Formula & Space group & Method & Result \\
\hline
monoclinic Nb-Cu-Ag-Al compound Nb4CuAgAl6 & C2/m & r2SCAN+rVV10 & cell volume per atom 15.9 Å³ per atom \\
orthorhombic Hf2V2C3N & Pmmm & DFT (PBEsol) & E_form -0.81 eV/atom \\